Calculated properties

PBEsol on HSE06 geometries gives a vacancy of La in hexagonal La2O3 (P-3m1) (charge -2, spin 1/2, about Cs symmetry) (remark: this charge is never the stable one; the state is in doubt) a net spin on all the La atoms of 0.00 electrons and a net spin on all the O atoms of 1.00 electrons.